Calculated properties

Task: estimate the BEEF-vdW on rev-vdW-DF2 geometries result for an ordered monolayer of the carboxylic acid C7H6O2 (R-COOH → RCOO* + ½ H2, R = phenyl) on bare RuAl(110) (remark: this kind of calculation missed its lab check; r2SCAN+rVV10's magnetism here may be an artefact; at one density or more, a carboxylate has bent over, and binds through its carbon too; at one density or more, a ring has leant over, and binds through its carbons).
Answer: packing density with the lower energy per molecule (3.19 vs. 3.99) 3.99 molecules/nm²

Q: What does r2SCAN+rVV10 on rev-vdW-DF2 geometries give for an ordered monolayer of the aminosilane C14H16F17NSi (O-H* + R-SiMe2(NMe2) → O-SiMe2R* + HNMe2, R = 1H,1H,2H,2H-perfluorodecyl) on hydroxylated wurtzite ZnO(0001), with 5.6 bridging OH per nm² (remark: this kind of calculation missed its lab check; the polar slab has an unscreened field)?
A: The packing density with the lower energy per molecule (2.22 vs. 2.77) is 2.77 molecules/nm².

Q: What does optB88-vdW on rev-vdW-DF2 geometries give for an ordered monolayer of the thiol C10H5F17S (R-SH → RS* + ½ H2, R = 1H,1H,2H,2H-perfluorodecyl) on clean aluminum (111) surface (remark: this kind of calculation missed its lab check)?
A: The most stable coverage by energy per molecule (among 2.42, 2.9 and 3.63) is 3.63 molecules/nm².